First-principles data

When Li4TeI2 [P-3m1, #164] is calculated with DD-RSH-CAM with spin-orbit coupling, the calculated DD-RSH-CAM Eg(min. direct) − Eg(fundamental) is 0.24 eV.

When CoNi3B4 [Amm2, #38] is calculated with DFT-r2SCAN, the ΔHf is -0.25 eV atom⁻¹.

We ran DFT-PBEsol on ⅔ H + ⅓ OH on diamond (111) at −1% strain (remark: counted from the hydrogen-terminated face) and found that its surface stress increment is -0.340 N/m.

We ran r2SCAN+rVV10 on Ba3NiIr [R3m, #160] and found that its net magnetization is 0.19 μB per atom.

We ran DFT-PBE on LiAl(CO3)2 [R-3] (compare: mixture) and found that its volume per atom (PBE) is 9.07 A^3/atom and its formation energy ΔEf at the Perdew–Burke–Ernzerhof level is -1.925 eV atom⁻¹.

We ran DFT-HSE06 on ordered Ba0.5Sr0.5H2 [Pmc21, #26] and found that its calculated electronic band gap is 3.92 eV.

When Fe2Al [P-3m1, #164] is calculated with DFT-r2SCAN, the crystal density is 6.24 g/cm3, the energy above the convex hull of competing phases is 92 meV atom⁻¹, the cohesive energy is 4.44 eV atom⁻¹ and the Fermi-level density of states is 0.93 per eV per atom.

When Cs2SnF4 [I4mm, #107] is calculated with DFT-HSE06, the calculated electronic band gap is 4.29 eV.